Computed values

crystal	space group	system	theory	result
HfGe<sub>3</sub>O<sub>8</sub>	P-1, #2	P-1 order with 46% unlike pairs	DFT-PBEsol	volume per atom 10 Å^3/atom
C<sub>2</sub>H<sub>5</sub>N<sub>3</sub>O<sub>3</sub>	Cc, #9	-	HSE06+D3(BJ)	theoretical band gap 4.6 eV